DFT results

amorphous InGaZnO4, O atom (of a hydroxyl; neighbours Ga at 1.93 Å (which has 4 O), Ga at 1.95 Å (5 O); H at 0.978 Å; 0.98 Å from the defect) at interstitial H (charge +1; as a hydroxyl; nearest metals Ga at 2.4 Å, Ga at 2.5 Å, Zn at 2.7 Å, Ga at 3.0 Å and Ga at 3.1 Å) by LAK with a full core hole on r2SCAN geometries (remark: such values missed their lab check; a learned potential made the glass) => O K-edge absorption onset shift relative to the same atom without the defect 2.29 eV, defect-induced shift of the same atom's O K-edge absorption centroid 0.81 eV